Calculated properties

[DFT (PBE)] Sn3CGe2 [P3m1], (11-20) surface, 8.1 Å film: ionization potential = 4.31 eV
[DFT (PBEsol)] (001) monoclinic SiGe surface [C2/c, no. 15], H-terminated 9.6 Å slab: ionization potential = 4.28 eV